First-principles data

| formula | space group | functional | result |
|---|---|---|---|
| intermetallic Ti2TaW3 | Cmmm, #65 | r2SCAN | DOS within ~0.2 eV of EF 1.257 states/eV per atom |
| intermetallic Ta2Nb2Ru | I4/mmm, #139 | HSE06 | calculated energy gap 0.00 eV |